Computed values

Task: estimate the HSE06 hybrid DFT result for the ordered Hg0.5Cd0.5Te (0 0 1) surface [P-4m2, no. 115] (outermost layer a half-occupied layer of Hg, subsurface Te, from the bulk band edges).
Answer: ionization potential 5.3 eV

Task: estimate the HSE06 hybrid DFT result for the sodium triniobate (1 0 1) surface [Ibam, no. 72] (outermost layer a half-occupied layer of O, subsurface O, from the bulk band edges).
Answer: ionization potential 8.9 eV

Q: What does HSE06 hybrid DFT give for the (001) surface of Ag4P2S7 [C2/c] (ending in Ag over S, from the bulk band edges)?
A: The ionization potential is 6.4 eV.

Task: estimate the r2SCAN meta-GGA result for the (100) surface of MgZrN2 [I41/amd] (ending in MgZrN2 over MgZrN2, from the bulk band edges).
Answer: ionization potential 4.2 eV

Task: estimate the r2SCAN meta-GGA result for the (0001) surface of PdGeF6 [R-3] (ending in half a plane of Pd over 3 F, from the bulk band edges).
Answer: ionization potential 8.9 eV

Task: estimate the r2SCAN meta-GGA result for the TaGaF6 (1 1 0) surface [Fm-3m, no. 225] (outermost layer 2 F, subsurface GaTaF2, from the bulk band edges).
Answer: ionization potential 8.1 eV

Q: What does HSE06 hybrid DFT give for the Au2BaGeSe4 (0 1 0) surface [I222, no. 23] (outermost layer 2 Se, subsurface BaAu2Ge, from the bulk band edges)?
A: The ionization potential is 5.3 eV.

Task: estimate the HSE06 hybrid DFT result for the HfGe2O6 (1 0 0) surface [C2/c, no. 15] (outermost layer O, subsurface O and Ge, from the bulk band edges).
Answer: ionization potential 9.3 eV